- monoclinic Sc₃S₄ (C2/m): PET-OMat-S (machine-learned potential) cell volume per atom 20.3 Å^3/atom
- triclinic C₁₃H₁₆Ru (P1̄), at 2 GPa: r²SCAN0 calculated band gap 5.08 eV
- wurtz-kesterite Ag₂FeSiS₄, spins parallel: AM05 cell volume per atom 20.3 Å^3/atom
- tetragonal ZrTe₃ (P4/nmm): MS2 (remark: doubtful) D(E) averaged from about 0.2 eV below to about 0.2 eV above EF 0.661 states/eV per atom